DFT results

Within r2SCAN meta-GGA, Ga14MgZn (space group Cmmm, #65) is found to have a plasma frequency of 8.99 eV, a rms Fermi velocity of 12.6 ×10⁵ m/s, a resistivity times mean free path of 8.23 ×10⁻¹⁶ Ω m², a lowest plasma frequency of 8.42 eV, a highest plasma frequency of 9.46 eV and a resistivity times mean free path along best axis of 7.48 ×10⁻¹⁶ Ω m².